{"formula": "clean α-Al2O3(0001)", "case": "surface O atom (bonded to 5 Al; 2.2 Å below the adsorbate-free surface's top heavy atom; one of 2 alike) beside reacted AlEt3 (split into C2H5Al (on O) and 2 × C2H5 (on Al)), coverage 0.73 per nm²", "xc": "r2SCAN on r2SCAN+rVV10 geometries", "remark": "other products may be lower", "Bader charge of O (ground state) [e]": -1.70, "Bader charge of O (with the core hole, counting its charge) [e]": -0.99, "range of the initial-state O 1s shifts over the like atoms (highest less lowest) [eV]": 0.12}
{"formula": "amorphous Si3N4 film surface with NH2 and NH site densities of 4.3 and 4.3 nm⁻², respectively", "case": "reaction Ru(PhEt)(Et-chd) → Ru(PhEt)* + Et-chd (Ru(PhEt)(Et-chd) = (1-ethyl-1,4-cyclohexadiene)(ethylbenzene)ruthenium) at a full inhibitor layer of acetic acid (bound by AcOH + NH2* → C2H3O2* + NH3; 4.3 per nm²), 1.16 nm² cell, gas at 10 Pa", "xc": "transition-state theory on ωB97M-V//r2SCAN+rVV10", "remark": "not checked against measurements; crowded by its periodic images; from a constrained structure, not a true saddle; its edge-sharing tetrahedra may be unusually reactive; one patch of a glass that a learned potential made; the products lie above the transition state; the slab has a lower form; with estimated vibrations", "log10 of the rate constant of the reaction from the adsorbed state in s⁻¹ (250 °C)": -9.9}
{"formula": "180° domain wall parallel to (31-40) in BeO (wurtzite, P6_3mc)", "case": "an IDB* with a kink every 3½ cells, whose step moves those kinks, at -2% biaxial strain across the polar axis", "xc": "LDA on r2SCAN+rVV10 geometries", "remark": "not checked against measurements", "wall energy [mJ/m²]": 303.1, "barrier for the whole wall to move one step [mJ/m²]": 170.3}
{"formula": "SiI4 adsorbed on H-terminated Si(100)-(2×1) with one H per dimer atom", "case": "coverage 0.85 per nm², intact", "xc": "r2SCAN+rVV10", "net Bader charge on the adsorbate [e]": 0.02, "vacuum level shift on adsorption [eV]": -0.04}